- BeGeN2 [No. 33]: r2SCAN meta-GGA crystal density 4.93 g/cm3, ΔE vs. competing phases -165 meV atom⁻¹, atomization energy per atom 5.05 eV per atom
- tetragonal LaOF(101) on top of trigonal La2O2Se(0001): r²SCAN+rVV10 with HSE06 band edges VBO (LaOF − La2O2Se) -1.66 eV, CBO (LaOF − La2O2Se) 1.47 eV
- GaAs0.0625P0.3125Sb0.625/AlP heterojunction, strained to In0.018Ga0.982As (110): HSE06 + SOC VBO (GaAs0.0625P0.3125Sb0.625 − AlP) 1.57 eV, calculated band gap of AlP 2.04 eV
- hexagonal MoS2(0001) deposited on orthorhombic Na2PtO2(001): r²SCAN+rVV10 work of separation 0.455 J/m2, shortest interfacial contact distance 2.86 angstrom, interface dipole potential step ΔV 1.72 eV